Computed values

Calculations on orthorhombic YCuSSe [Cmm2] with PBEsol yield a formation energy from the elements of -1.27 eV per atom. Calculations on triclinic K3RbSnGeAs4 [P1] with r2SCAN yield a formation energy from the elements of -0.53 eV per atom. Calculations on Pb3SnS4 [R-3m] with r2SCAN yield a wavenumber of the lowest-lying optical phonon at the Brillouin zone centre (negative if imaginary) of -39.63 cm-1. Calculations on Sc4N2SbTe [P-6m2] with SevenNet-0 (machine-learned potential) (remark: without LO-TO splitting) yield a highest optical phonon frequency at Γ of 415 cm-1. Calculations on orthorhombic TaV2Si6 [C222] with r2SCAN yield a ρ_calc of 6.306 g cm⁻³, a mean NN distance of 2.488 angstrom, a cell parameter a of 4.652 angstrom, a b-axis length of 7.982 angstrom, a unit-cell parameter c of 6.401 angstrom and an average distance from the V site to its 10 nearest neighbors of 2.606 angstrom. Calculations on tetragonal CaZr2Pt2 [I4/mmm] with r2SCAN yield a cell parameter a of 4.652 angstrom, a unit-cell parameter c of 10.66 angstrom, a ρ_calc of 8.820 g cm⁻³ and a mean NN distance of 2.831 angstrom. With PBEsol+DMFT, we obtain for cubic TaRuRhGa [F-43m] (lattice fixed to that of ZrRuRhGa) a largest screened d-shell local moment in the paramagnetic phase of 0.167 Bohr magnetons, a largest instantaneous d-shell magnetic moment of 1.489 Bohr magnetons and a quasiparticle mass enhancement factor m*/mb of 1.159. Calculations on 15R-SiC [R3m] (under biaxial strain of +1.6% in the (11-20) plane, other dimensions fixed) with DD-PBE0 yield a calculated band-gap energy of 2.78 eV. Experimentally, unstrained SiC (15R, R3m) has a band gap of 2.9 eV (300 K). With TASK, we obtain for orthorhombic BiNbO4 [Pbcn] a calculated band-gap energy of 3.35 eV. As measured, BiNbO4 (phase not stated) has a band gap of 2.6 eV. With LC-ωPBE, we obtain for monoclinic Fr2Tl2I3Br [Pm] (uniaxial [001] strain of +1%) a calculated band-gap energy of 8.32 eV. Calculations on zinc-blende GaN [F-43m] (+3% uniaxial strain along [111], other dimensions held) with WC yield an E_strained − E_unstrained of 12.23 meV atom⁻¹ and a uniaxial tensile stress (negative in compression) of 11.11 GPa. Calculations on cubic PtPd6Cu [Fm-3m] with SevenNet-l3i5 (machine-learned potential) yield a VRH shear modulus G of 53.26 GPa, an E_VRH of 144.5 GPa, an elastic stiffness constant C11 of 203.8 GPa, an elastic stiffness constant C12 of 150.4 GPa, an elastic stiffness constant C44 of 84.27 GPa and a Hill-averaged Poisson ratio of 0.357.